According to PBEsol, La₆In₂NF in No. 225 has an average DOS within approximately ±0.4 eV of the Fermi level of 0.717 states/eV per atom. According to r2SCAN, the Ti-Ru-Rh-Al compound TiRu₃RhAl₃ in No. 99 has an average DOS within approximately ±0.4 eV of the Fermi level of 0.506 states/eV per atom. At the HSE06 level, a neutral Ge interstitial in Si3CGe2 in Cm (36-atom cell) shows an average DOS within approximately ±0.4 eV of the Fermi level of 0.034 states/eV per atom. According to HISS, the Pd-Sn compound Pd₅Sn₂ in No. 15 has an average DOS within approximately ±0.4 eV of the Fermi level of 0.255 states/eV per atom. According to HSE06, Nb_V in L12 VRh₃ (1 in 8) has an average DOS within approximately ±0.4 eV of the Fermi level of 0.423 states/eV per atom. At the r2SCAN+SOC level, Br_Te in Zr₂BTe in No. 194 (25% Br) shows an average DOS within approximately ±0.4 eV of the Fermi level of 0.392 states/eV per atom. At the r2SCAN level, Sb_Te (site 6 of 6) in HfMo₃Se₂Te₆ in No. 156 (1 in 24) shows an average DOS within approximately ±0.4 eV of the Fermi level of 0.226 states/eV per atom. According to rev-vdW-DF2, Ta_Y in tetragonal YSi₂ (25% Ta) has an average DOS within approximately ±0.4 eV of the Fermi level of 0.371 states/eV per atom. According to PBEsol, neutral Ir_Mg in Mg-Ir-Zn compound MgIrZn in No. 12 (36-atom cell) has an average DOS within approximately ±0.4 eV of the Fermi level of 0.582 states/eV per atom. At the r2SCAN level, As_P in palladium zinc phosphide (Pd₅ZnP) in No. 123 (1 in 4) shows an average DOS within approximately ±0.4 eV of the Fermi level of 0.426 states/eV per atom. At the r2SCAN level, Ag_Mo in Ta-W-Mo compound Ta₃W₂Mo in No. 65 (16.7% Ag) shows an average DOS within approximately ±0.4 eV of the Fermi level of 0.666 states/eV per atom. According to HSE06+D3(BJ), Mg_Ta (site 1 of 2) in 4Hb-TaS₂ in No. 194 (1 in 12) has an average DOS within approximately ±0.4 eV of the Fermi level of 0.357 states/eV per atom. At the PBEsol level, titanium copper oxide (Ti₃Cu₂O) in No. 213 shows an average DOS within approximately ±0.4 eV of the Fermi level of 0.921 states/eV per atom. At the optB88-vdW level, Hf_Zr (site 2 of 2) in Zr₄GaC₂P in No. 187 (6.25% Hf) shows an average DOS within approximately ±0.4 eV of the Fermi level of 0.419 states/eV per atom. At the mBEEF level, Ti2FePt2CuAl2 in P-4m2 shows an average DOS within approximately ±0.4 eV of the Fermi level of 0.452 states/eV per atom, a spin polarization around the Fermi energy of 19.51 % and a largest on-site spin moment of 1.866 Bohr magnetons. At the OFR2 level, Bi_Sn (site 1 of 4) in Sn₄S₃SeTe₄ in No. 156 (1 in 12) shows an average DOS within approximately ±0.4 eV of the Fermi level of 0.335 states/eV per atom.